Calculated properties

r²SCAN gives an AlLuO3(10-10) slab (P63cm) a γ_surf of 1.24 J/m^2. r2SCAN+rVV10 predicts that a HoLi2Te4Y(0001) slab (P-3m1) has a γ_surf of 0.46 J/m^2. r²SCAN predicts that a Ca2Ge3Y3(10-12) slab (P63/mcm) has a γ_surf of 0.89 J/m^2. r²SCAN predicts that a full-Heusler AlFe2Ta(110) slab (non-spin-polarized) has a γ_surf of 3.25 J/m^2. r2SCAN+rVV10 predicts that a Bi4In3Rh3(110) slab (Im-3m) has a γ_surf of 0.70 J/m^2. r2SCAN+rVV10 predicts that the (001) surface of Mg8MoCd7AlSn15As32 (P-4) has a γ_surf of 0.82 J/m^2. r²SCAN gives a BeRu7Ti6(3-1-21) slab (R-3) a γ_surf of 2.92 J/m^2. r²SCAN predicts that the (210) surface of MgGaAl (Pnma) has a γ_surf of 0.71 J/m^2. r2SCAN+rVV10 gives an eta-Ni3Ti(20-21) slab (non-spin-polarized) a γ_surf of 3.04 J/m^2. r²SCAN gives a CoLaSi(001) slab (P4/nmm) a γ_surf of 0.37 J/m^2. r²SCAN predicts that the (001) surface of Mg2RhCuSb2 (P-4m2) has a γ_surf of 1.02 J/m^2. r²SCAN gives an AlOsRu6Zr6(21-30) slab (R-3) a γ_surf of 2.56 J/m^2. r2SCAN+rVV10 gives a BiF3In2O3(131) slab (P21/c) (alt. termination) a γ_surf of 0.79 J/m^2. r²SCAN predicts that an Al4Ba(110) slab (I4/mmm) has a γ_surf of 0.93 J/m^2. r²SCAN gives a wolframite-type MoNiO4(11-1) slab a γ_surf of 0.87 J/m^2. r²SCAN predicts that the (0001) surface of BaNi5Ga3 (P63/mmc) (no spin) has a γ_surf of 0.85 J/m^2.